With DFT (r2SCAN), we obtain for potassium gadolinium double molybdate (No. 2) a highest phonon frequency of 978 cm-1, a mean phonon frequency of 360 cm-1, a Debye temperature of the mean phonon frequency of 691 K, a widest phonon gap of 218 cm-1, a zero point energy of 66.9 meV/atom and an isochoric specific heat at 298 K of 0.441 J/(g K).